HSE06 run on MgTe [Fm-3m], +1% biaxial strain in the (001) plane finished: calculated bandgap energy = 0.94 eV; vs experiment: unstrained MgTe (phase not stated): band gap 3.49 eV
HSE06 run on rhombohedral CsClF₆ [R-3m, #166], -2% uniaxial deformation along [11-20] finished: calculated bandgap energy = 4.62 eV
HSE06 run on tetragonal Be₂CuAlTe₄ (beryllium copper aluminum telluride) [I-42m, #121] finished: calculated bandgap energy = 2.35 eV
DD-r2SCANH run on orthorhombic Cs₂AuCl (cesium gold chloride) [Cmcm, #63], ε_biax = +2.4% in the (001) plane, all other strains zero finished: calculated bandgap energy = 1.79 eV
DSH+SOC run on triclinic LuMoO₄Cl [P-1, #2] finished: calculated bandgap energy = 5.45 eV
HSE06 run on tetragonal intermetallic Ba₂Al₇Sn [P-4m2, #115], cell parameters taken from Ba₂Al₇Ge finished: calculated bandgap energy = 0.00 eV
HSE06 run on tetragonal intermetallic Pt₂AuZn₃ [P4/mmm, #123], pressure: 3 GPa finished: calculated bandgap energy = 0.00 eV
PBEsol run on orthorhombic palladium monogermanide finished: calculated bandgap energy = 0.00 eV
r2SCAN+D3(BJ) run on orthorhombic CaSe₃ (calcium selenide) [Aea2, #41] finished: calculated bandgap energy = 0.43 eV
TM run on tetragonal intermetallic Ti₄ZrRh [P4/mmm, #123] finished: calculated bandgap energy = 0.00 eV
PBEsol run on NaIF2 [P63/mmc] finished: calculated bandgap energy = 0.43 eV
PBEsol run on tetragonal intermetallic Zr₂AgAl [P4/mmm, #123], +1.5% axial strain along [110] at fixed cross-section finished: calculated bandgap energy = 0.00 eV
M08-HX run on tetragonal Sc₂GaAlN₄ (scandium gallium aluminum nitride) [P4/mmm, #123], pressure: 7.5 GPa finished: calculated bandgap energy = 4.74 eV
TASK run on Hf4Au4InGa3 [P-43m], at 4 GPa finished: calculated bandgap energy = 0.83 eV
HSE06 run on hexagonal Ta₄AuC₂As [P-6m2, #187] finished: calculated bandgap energy = 0.00 eV
RS-DDH run on rock salt barium monotelluride, -0.75% biaxial strain parallel to (001) finished: calculated bandgap energy = 2.52 eV
PBE0-1/3 run on rhombohedral MgPb₃SnS₅ (magnesium lead tin sulfide) [R3m, #160], -3.6% uniaxial deformation along [0001] finished: calculated bandgap energy = 1.49 eV
HSE03 run on rhombohedral intermetallic LaNiCuGa [R3m, #160], +3% uniaxial deformation along [1-100] finished: calculated bandgap energy = 0.00 eV
HSE06 run on Zr3PtS3Se5 [P3m1] finished: calculated bandgap energy = 0.60 eV
r2SCAN-L run on ScAu [P4/nmm] finished: calculated bandgap energy = 0.00 eV; vs experiment: ScAu (CsCl type, Pm-3m): band gap 0 eV (a metal, no gap)
PBEsol+DMFT run on tetragonal lanthanum nickel borocarbide (LaNi₂B₂C) [I4/mmm, #139] finished: calculated bandgap energy = 0.00 eV
r2SCAN run on monoclinic Ba₂CaNbO₆ (barium calcium niobium oxide) [C2/m, #12], -1.5% uniaxial deformation along [100] finished: calculated bandgap energy = 0.00 eV
SCAN run on α-zirconium [P6₃/mmc, #194], under +1.5% shear between [11-20] and [0001] finished: calculated bandgap energy = 0.00 eV; vs experiment: unstrained Zr (hexagonal, P63/mmc): band gap 0 eV (a metal, no gap)
r2SCAN run on CsBe4P3 [P4/mmm], at 16 GPa finished: calculated bandgap energy = 0.76 eV
LDA run on Ga2SbTe4 [I4/m] finished: calculated bandgap energy = 0.00 eV
HSE06 run on tetragonal ScGa₂AlN₄ (scandium gallium aluminum nitride) [P-42m, #111], -1.6% biaxial strain parallel to (100) finished: calculated bandgap energy = 3.88 eV
PBEsol run on monoclinic Ag₂ZnSiO₄ [Pc, #7], -0.5% uniaxial deformation along [001] finished: calculated bandgap energy = 0.56 eV
HSE06 run on monoclinic BaZrAs₂O₈ [C2/m, #12], cell parameters taken from BaTiAs₂O₈ finished: calculated bandgap energy = 5.92 eV
HSE06 run on Rb2Ag2ThO4 [C2/m] finished: calculated bandgap energy = 3.40 eV
r2SCAN run on tetragonal intermetallic ScZrRuCo [P4mm, #99], ε_biax = +2.4% in the (100) plane, all other strains zero finished: calculated bandgap energy = 0.00 eV
HSE06 run on tetragonal Tl₂At₃ [I4₁/amd, #141] finished: calculated bandgap energy = 0.00 eV
LDA run on InBN2 [P-4m2], at 4.5 GPa finished: calculated bandgap energy = 0.85 eV